wurtzite aluminum nitride, Zr_Al-Hᵢ complex, charge -1, spin 1/2, about Cs symmetry, nucleus: Al with 4 N at 1.81 to 1.90 Å, 3.23 Å from the atom with the most spin, mean of 2 alike
functional: PBEsol on HSE06 geometries
remark: the isotropic part lacks core polarization
isotropic ²⁷Al hyperfine coupling a: 63.3 MHz
axial ²⁷Al hyperfine coupling b (A∥ = a + 2b): 2.28 MHz